DFT results

Formula	Case	Functional	Result
aqueous [Mg(C2H4NO2)(H2O)4]⁺	octahedral, singlet, ligand bound by 1 amine N and 1 carboxyl O; ligand, in any protonation state: glycinate	B3LYP-D4/C-PCM with no outer waters	length of the bond between Mg and the carboxyl O of the ligand 2.036 Å; Mg-N(amino) bond length 2.181 Å; shortest Mg–OH2 bond length 2.090 Å; longest Mg–O(aqua) distance 2.108 Å
[Mg(C2H3O2)(H2O)5]+ in water	octahedral, singlet, ligand bound by 1 carboxyl O; ligand, in any protonation state: acetate	B3LYP-D4/C-PCM with no outer waters	length of the bond between Mg and the carboxyl O of the ligand 2.035 Å; shortest Mg–OH2 bond length 2.086 Å; longest Mg–O(aqua) distance 2.111 Å